r2SCAN run on interstitial O solute at the asymmetric 52.2° Σ75 (3 -4 0)/(2 -11 10) boundary in fcc Cu, MLFF-screened site, rank 50 out of 96 counting from the most stable, areal solute concentration 1.04 atoms/nm² (remark: not checked against measurements) finished: segregation energy from its most stable site in bulk Cu (negative if bound) = -0.80 eV